{"formula": "higher manganese silicide Mn4Si7", "case": "-0.8% uniaxial deformation along [001]", "xc": "LAK", "conduction-band effective mass [mₑ]": 1.82}
{"formula": "Sn4Mg4Te3Se5", "sg": "No. 35", "xc": "r2SCAN+rVV10", "conduction-band effective mass [mₑ]": 0.31}
{"formula": "PdTe2Br6", "sg": "No. 2", "case": "at 2 GPa", "xc": "HSE06+D3(BJ)", "conduction-band effective mass [mₑ]": 0.49}
{"formula": "Pb3ZrHf2O9", "sg": "Cm", "xc": "r2SCAN", "remark": "doubtful", "conduction-band effective mass [mₑ]": 0.36}